Calculated properties

Formula & Case & Theory & Smallest bond length r(Bi–O) to a ligand carboxyl group [Å] & Length of the longest bismuth–carboxyl oxygen bond [Å] & Shortest Bi–OH2 bond length [Å] & Maximum Bi–O(water) bond length [Å] \\
\hline
Bi(C$_{2}$H$_{3}$O$_{2}$)(H$_{2}$O)$_{6}$²⁺ (aq) & dodecahedral, singlet, ligand bound by 2 carboxyl O; ligand, in any protonation state: acetate & B3LYP-D4/C-PCM with no outer waters & 2.410 & 2.479 & 2.485 & 2.638 \\